Calculated properties

a-InGaZnO4, O atom (neighbours Zn at 1.85 Å (which has 3 O), Zn at 1.97 Å (5 O), In at 2.09 Å (5 O); 2.97 Å from the defect) at an O vacancy (charge +2; the missing O was bonded to 2 In, 1 Ga and 1 Zn; nearest metals Zn at 2.5 Å, In at 2.5 Å, Ga at 2.7 Å, In at 2.8 Å and Zn at 3.1 Å) | HSE06 on r²SCAN geometries (remark: such values missed their lab check; a learned potential made the glass) | quadrupole coupling C_Q of ¹⁷O 4.09 MHz | field-gradient asymmetry η 0.89